## Pca2₁ Hf0.5Zr0.5O2 with 3.12% Be on cation sites, compensated by vacancies on 1.56% of O sites, (111) film, +2% biaxial strain, Zr16Hf15BeO63 SQS cell, homogeneous polarization switching via Pbcm with O crossing the cation planes
DFT-LDA results
remark: not checked against measurements
switching barrier: 159.9 meV per formula unit
energy of the reversed state relative to the start, with the dopants left in place: 3.6 meV per formula unit
spontaneous polarization (half the charge switched along c): 74.6 μC/cm²

## w-ZnO with 8.33% Al and 4.17% compensating vacancies on the cation sublattice, fully relaxed, one Zn42Al4O48 SQS, uniform switching through the layered hexagonal (P6_3/mmc) structure
DFT (PBEsol) results
remark: not checked against measurements
switching barrier: 91.5 meV per formula unit
energy of the reversed state relative to the start, with the dopants left in place: 0.1 meV per formula unit